First-principles data

formula	system	method	mean density of states in a window of roughly ±0.2 eV centred on E_F [states/eV per atom]
CuAl2-type Zr2Ni	+1.6% biaxial strain in the (001) plane	TPSS	1.133